Simulation summary

Formula  Case  Theory  Remark  Binding energy to the wall (positive if they attract) [eV]  Size of its energy difference between the two domains [eV]
Si dopant on the Hf site at the 180° (010) domain wall in orthorhombic Pca2_1 Hf0.5Zr0.5O2  with the tetragonal pattern reversed and the polar layers in register, which is locally Pbca, cations ordered in planes that alternate along c, at +1% biaxial strain across the polar axis, charge 0, defect at (0, 0, 0) of the non-polar parent's cell, one defect per 53 Å² of wall  LDA on r2SCAN+rVV10 geometries  not checked against measurements  -0.027  0.002